Simulation summary

## non-crystalline Si3N4 with 4.3 surface NH2 and 4.3 surface NH per square nanometer, reaction Mo(CO)6 → Mo(CO)5* + CO at a full inhibitor layer of butyltrihydroxysilane (bound by Si(nBu)(OH)3 + NH2* → SiC4H11O3* + NH3; 3.4 per nm²), less one molecule per cell,, at a gas pressure of 10 Pa, in a 1.16 nm² simulation cell
transition-state theory on rev-vdW-DF2//r2SCAN+rVV10 results
remark: not checked against measurements; from a constrained structure, not a true saddle; its edge-sharing tetrahedra may be unusually reactive; one patch of a glass that a learned potential made; the reference layer relaxed to a lower form; the slab has a lower form; with estimated vibrations
log₁₀ of the net reaction rate per surface site (s⁻¹) at 150 °C, side reactions ignored: -12.7
log₁₀ of the net reaction rate per surface site (s⁻¹) at 250 °C, side reactions ignored: -10.3
log₁₀ of the net reaction rate per surface site (s⁻¹) at 350 °C, side reactions ignored: -8.7

## pristine W(110), reaction [C2H3O2]* + Hf(OiPr)4 → OiPr* + [C2H3O2]Hf(OiPr)3* (Hf(OiPr)4 = tetraisopropoxohafnium) at a full inhibitor layer of acetic acid (bound by AcOH → C2H3O2* + ½ H2; 7.4 per nm²), less one molecule per cell,, at a gas pressure of 10 Pa, in a 1.48 nm² simulation cell
transition-state theory on r2SCAN+rVV10 results
remark: not checked against measurements; from a constrained structure, not a true saddle; the final products' energy is unknown; with estimated vibrations
log₁₀ of the net reaction rate per surface site (s⁻¹) at 150 °C, side reactions ignored: -47.4
log₁₀ of the net reaction rate per surface site (s⁻¹) at 250 °C, side reactions ignored: -39.5
log₁₀ of the net reaction rate per surface site (s⁻¹) at 350 °C, side reactions ignored: -34.0

## pristine Ru(0001), reaction CoCp(CO)2 → Co(C5H5)(CO)* + CO* (CoCp(CO)2 = dicarbonyl(cyclopentadienyl)cobalt) at a full inhibitor layer of (dimethylamino)trimethylsilane (bound by SiMe3(NMe2) → SiC5H14N* + ½ H2; 1.9 per nm²), at a gas pressure of 10 Pa, in a 1.57 nm² simulation cell
transition-state theory on rev-vdW-DF2//r2SCAN+rVV10 results
remark: not checked against measurements; from a constrained structure, not a true saddle; the inhibitors move aside, over an unknown barrier; the top may be a constrained point on the way into the layer; with estimated vibrations
log₁₀ of the net reaction rate per surface site (s⁻¹) at 150 °C, side reactions ignored: -10.2
log₁₀ of the net reaction rate per surface site (s⁻¹) at 250 °C, side reactions ignored: -8.5
log₁₀ of the net reaction rate per surface site (s⁻¹) at 350 °C, side reactions ignored: -7.3

## amorphous SiO2 with 4.1 OH per 100 Å² of surface, reaction O-H* + HfCl4 → O-HfCl3* + HCl at a full inhibitor layer of bis(dimethylamino)dimethylsilane (bound by SiMe2(NMe2)2 + H* → SiC4H12N* + C2H7N; 2.1 per nm²), at a gas pressure of 10 Pa, in a 1.45 nm² simulation cell
transition-state theory on ωB97M-V//r2SCAN+rVV10 results
remark: not checked against measurements; from a constrained structure, not a true saddle; one patch of a glass that a learned potential made; the slab has a lower form; the top may be a constrained point on the way into the layer; with estimated vibrations
log₁₀ of the net reaction rate per surface site (s⁻¹) at 150 °C, side reactions ignored: 4.1
log₁₀ of the net reaction rate per surface site (s⁻¹) at 250 °C, side reactions ignored: 4.1
log₁₀ of the net reaction rate per surface site (s⁻¹) at 350 °C, side reactions ignored: 4.0

## amorphous HfO2 with 6.7 OH per 100 Å² of surface, reaction O-H* + SiH4 → O-SiH3* + H2, at a gas pressure of 10 Pa, in a 1.19 nm² simulation cell
transition-state theory on rev-vdW-DF2//r2SCAN+rVV10 results
remark: this method missed its lab check on sticking probabilities; one patch of a glass that a learned potential made
log₁₀ of the net reaction rate per surface site (s⁻¹) at 150 °C, side reactions ignored: -4.7
log₁₀ of the net reaction rate per surface site (s⁻¹) at 250 °C, side reactions ignored: -3.5
log₁₀ of the net reaction rate per surface site (s⁻¹) at 350 °C, side reactions ignored: -2.7
log₁₀ of the net reaction rate per surface site (s⁻¹) at 450 °C, side reactions ignored: -2.2

## pristine Co(0001), reaction MoOF4 → MoOF3* + F*, at a gas pressure of 10 Pa, in a 0.84 nm² simulation cell
transition-state theory on rev-vdW-DF2//r2SCAN+rVV10 results
remark: this method missed its lab check on sticking probabilities; no saddle was found; the adsorbed molecule has a nearly broken bond; the product can fall back, so it assumes a further step that takes 1 s
log₁₀ of the net reaction rate per surface site (s⁻¹) at 150 °C, side reactions ignored: 4.0
log₁₀ of the net reaction rate per surface site (s⁻¹) at 250 °C, side reactions ignored: 1.0
log₁₀ of the net reaction rate per surface site (s⁻¹) at 350 °C, side reactions ignored: -1.3
log₁₀ of the net reaction rate per surface site (s⁻¹) at 450 °C, side reactions ignored: -2.9

## amorphous Al2O3 with 7.2 OH per nm², reaction C2H5S* + H2 → EtSH + H* at a full inhibitor layer of ethanethiol (bound by EtSH + OH* → C2H5S* + H2O; 4.5 per nm²), 1.11 nm² cell, gas at 10 Pa
transition-state theory on r2SCAN+rVV10 results
remark: this method missed its lab check on layers' densities and losses; an approximate top, which may be no true saddle; one patch of a glass that a learned potential made; the slab has a lower form
log₁₀ of the net reaction rate per surface site (s⁻¹) at 150 °C, side reactions ignored: -14.7
log₁₀ of the net reaction rate per surface site (s⁻¹) at 250 °C, side reactions ignored: -11.5
log₁₀ of the net reaction rate per surface site (s⁻¹) at 350 °C, side reactions ignored: -9.3
log₁₀ of the net reaction rate per surface site (s⁻¹) at 450 °C, side reactions ignored: -7.7

## pristine Mo(110), reaction C5H7O2* + H2 → Hacac + H* at a full inhibitor layer of acetylacetone (enol) (bound by Hacac → C5H7O2* + ½ H2; 3.3 per nm²), at a gas pressure of 10 Pa, in a 1.54 nm² simulation cell
transition-state theory on r2SCAN+rVV10 results
remark: this method missed its lab check on layers' densities and losses; the loss may only thin the layer
log₁₀ of the net reaction rate per surface site (s⁻¹) at 150 °C, side reactions ignored: -6.8
log₁₀ of the net reaction rate per surface site (s⁻¹) at 250 °C, side reactions ignored: -4.1
log₁₀ of the net reaction rate per surface site (s⁻¹) at 350 °C, side reactions ignored: -2.9
log₁₀ of the net reaction rate per surface site (s⁻¹) at 450 °C, side reactions ignored: -2.2

## amorphous TiO2 with 4.1 OH per 100 Å² of surface, reaction C4H9S* + H* → BuSH at a full inhibitor layer of butanethiol (bound by BuSH + OH* → C4H9S* + H2O; 2.7 per nm²), 1.46 nm² supercell
transition-state theory on HSE06-D3(BJ)//r2SCAN+rVV10 results
remark: r2SCAN+rVV10 missed its lab check on layers' densities and losses; a higher saddle may lie on the way; one patch of a glass that a learned potential made; the loss may only thin the layer; the reference surface relaxed to a lower form
log₁₀ of the net reaction rate per surface site (s⁻¹) at 150 °C, side reactions ignored: 2.9
log₁₀ of the net reaction rate per surface site (s⁻¹) at 250 °C, side reactions ignored: 4.8
log₁₀ of the net reaction rate per surface site (s⁻¹) at 350 °C, side reactions ignored: 6.1
log₁₀ of the net reaction rate per surface site (s⁻¹) at 450 °C, side reactions ignored: 7.0

## bare TiN(100) surface, reaction MoOCl4 → MoOCl3* + Cl* at a full inhibitor layer of acetylacetone (enol) (bound by Hacac → C5H7O2* + ½ H2; 3.4 per nm²), less one molecule per cell,, at a gas pressure of 10 Pa, in a 1.78 nm² simulation cell
transition-state theory on r2SCAN+rVV10 results
remark: not checked against measurements; from a constrained structure, not a true saddle; its electronic state is in doubt; the product can fall back, so it assumes a further step that takes 1 s; with estimated vibrations
log₁₀ of the net reaction rate per surface site (s⁻¹) at 250 °C, side reactions ignored: 1.4
log₁₀ of the net reaction rate per surface site (s⁻¹) at 400 °C, side reactions ignored: 1.2
log₁₀ of the net reaction rate per surface site (s⁻¹) at 550 °C, side reactions ignored: 1.1

## pristine Cu(100), reaction Hf(NEtMe)4 → C12H31HfN4* + H* (by C-H scission; Hf(NEtMe)4 = tetrakis(ethylmethylamido)hafnium), at a gas pressure of 10 Pa, in a 1.01 nm² simulation cell
transition-state theory on optB88-vdW//r2SCAN+rVV10 results
remark: r2SCAN+rVV10 missed its lab check on sticking probabilities; assumes that the H is carried off; crowded by its periodic images; with estimated vibrations
log₁₀ of the net reaction rate per surface site (s⁻¹) at 150 °C, side reactions ignored: 0.3
log₁₀ of the net reaction rate per surface site (s⁻¹) at 250 °C, side reactions ignored: 0.8
log₁₀ of the net reaction rate per surface site (s⁻¹) at 350 °C, side reactions ignored: -0.3
log₁₀ of the net reaction rate per surface site (s⁻¹) at 450 °C, side reactions ignored: -1.1

## m-ZrO2(-111) hydroxylated with 4.5 bridging OH nm⁻², reaction [C2H5O]* + MoO2Cl2 → Cl* + [C2H5O]MoO2Cl at a full inhibitor layer of ethanol (bound by EtOH + OH* → C2H5O* + H2O; 4.5 per nm²), at a gas pressure of 10 Pa, in a 1.33 nm² simulation cell
transition-state theory on HSE06-D3(BJ)//r2SCAN+rVV10 results
remark: not checked against measurements; no saddle was found; other bonds change too; the products lie above the transition state; with estimated vibrations
log₁₀ of the net reaction rate per surface site (s⁻¹) at 250 °C, side reactions ignored: 1.0
log₁₀ of the net reaction rate per surface site (s⁻¹) at 400 °C, side reactions ignored: 4.1
log₁₀ of the net reaction rate per surface site (s⁻¹) at 550 °C, side reactions ignored: 4.1

## (3 NH2 + 1 NH3) per 4 top Al atoms on AlN(0001), reaction N-H* + Mo(NMe2)4 → N-Mo(NMe2)3* + HNMe2 (Mo(NMe2)4 = tetrakis(dimethylamido)molybdenum), at a gas pressure of 10 Pa, in a 1.00 nm² simulation cell
transition-state theory on optB88-vdW//r2SCAN+rVV10 results
remark: r2SCAN+rVV10 missed its lab check on sticking probabilities; a lower path may exist; a structure isn't fully relaxed; crowded by its periodic images; its electronic state is in doubt; the polar slab has an unscreened field
log₁₀ of the net reaction rate per surface site (s⁻¹) at 150 °C, side reactions ignored: -14.4
log₁₀ of the net reaction rate per surface site (s⁻¹) at 250 °C, side reactions ignored: -12.5
log₁₀ of the net reaction rate per surface site (s⁻¹) at 350 °C, side reactions ignored: -11.2
log₁₀ of the net reaction rate per surface site (s⁻¹) at 450 °C, side reactions ignored: -10.3